Simulation summary

rev-vdW-DF2 run on α-cristobalite SiO₂(101) surface with 4.9 single silanol groups per nm², band of the Si-O stretch of OH bonded to Si (2 modes per cell) at the reacting site before the step Hf-O-H* + SiCl4 → Hf-O-SiCl3* + HCl (earlier: HfCl4 binds at O-H and loses Cl as HCl, then H2O replaces the grafted group's Cl with OH, releasing HCl (three times)), 1.6 nm² cell finished: mean length of the bonds involved in the stretch = 1.629 Å
HSE06 ΔSCF on r²SCAN geometries run on low-density amorphous structure of InGaZnO₄ at 4.75 grams per cubic centimetre, metal atom (of those within 4 Å) whose 1s level changes most at interstitial H (charge +1) (remark: not checked against measurements; a learned potential made the glass; without the cell's charged background, about 0.2 eV higher per unit of positive charge; some sites aren't minima in HSE06; some sites include a lasting rearrangement of the glass) finished: mean Zn 2p core-level binding-energy shift over 12 Zn sites (relative to the Zn mean in the defect-free film) = 0.40 eV, lowest Zn 2p chemical shift from the mean zinc binding energy in the defect-free film (12 sites where the atom is zinc) = -0.21 eV, ΔBE(Zn 2p) relative to the Zn mean in the defect-free film (max of 12 Zn sites) = 0.98 eV, Zn 2p ⟨ΔEb⟩ over the 5 sites with bonds to 3 O (zero at the mean Zn binding energy of the film without defects) = 0.65 eV
HSE06 run on monoclinic HfO2 in P21/c, In on Hf's site next to Nb on Hf's site, charge +1, spin 1/2, about C1 symmetry, nucleus: Hf with 7 O at 2.04 to 2.23 Å, 2.23 Å from the atom with the most spin finished: spin-up minus spin-down electron count in the atom's Voronoi cell = -0.012 electrons, p-orbital spin population in the atom's PAW sphere = -0.001 electrons, d contribution to the site's PAW-sphere spin magnetisation = -0.012 electrons
HSE06 on r²SCAN geometries run on GaSb (gallium antimonide) in F4̄3m, primary knock-on antimony atom, bonded to 4 Ga, 144-atom cell at 0 K, kicked about 3° off [-1-1-1], 3° from pointing at a bonded neighbour, on a line that passes 0.1 Å from the Ga atom 2.6 Å ahead, one trajectory after a recoil of 8.29 eV (remark: not checked against measurements) finished: E_stored (relaxed defect configuration) = 4.65 eV